tetragonal MnRhTi2 [P4/mmm] (without spin polarization) was studied in r²SCAN, where its ρ equals 7.65 g/cm³, its cohesive energy E_c equals 5.09 eV per atom and its DOS at E_F equals 0.191 per eV per atom.
tetragonal BaMn2NdO5 [P4/mmm] was studied in r²SCAN, where its ρ equals 6.52 g/cm³, its signed distance to the hull of all other phases (positive above) equals -44 meV per atom and its DOS at E_F equals 0.08 per eV per atom.